First-principles data

Formula, Symmetry, Case, Theory, Remark, Result
CrSn₄, Im-3m, -, PBEsol+DMFT, -, largest persistent d-electron local moment in the paramagnet 3.052 Bohr magnetons; max. d-shell μ_inst 3.385 Bohr magnetons
Nb₄Si₃GeS₄, I-42m, -, PBEsol+DMFT, -, largest persistent d-electron local moment in the paramagnet 0.097 Bohr magnetons; max. d-shell μ_inst 1.689 Bohr magnetons; effective mass enhancement 1.088
SnHfNb2S8, P2/m, -, PBEsol+DMFT, -, largest persistent d-electron local moment in the paramagnet 0.368 Bohr magnetons; max. d-shell μ_inst 1.709 Bohr magnetons; effective mass enhancement 1.173
CoAg₅, Cmmm, -, PBEsol+DMFT, not the ground state, largest persistent d-electron local moment in the paramagnet 1.880 Bohr magnetons; max. d-shell μ_inst 1.954 Bohr magnetons
MnCu₅, Cmmm, -, PBEsol+DMFT, -, largest persistent d-electron local moment in the paramagnet 3.578 Bohr magnetons; max. d-shell μ_inst 3.698 Bohr magnetons
FePt2Rh, I-4m2, at 4 GPa, PBEsol+DMFT, -, largest persistent d-electron local moment in the paramagnet 2.687 Bohr magnetons; max. d-shell μ_inst 2.893 Bohr magnetons
Y₄MnFeZn₂C₂, I4/mmm, -, PBEsol+DMFT, -, largest persistent d-electron local moment in the paramagnet 1.095 Bohr magnetons; max. d-shell μ_inst 2.209 Bohr magnetons; effective mass enhancement 1.488
CdNi, R-3m, -, PBEsol+DMFT, -, largest persistent d-electron local moment in the paramagnet 0.227 Bohr magnetons; max. d-shell μ_inst 0.959 Bohr magnetons; effective mass enhancement 1.798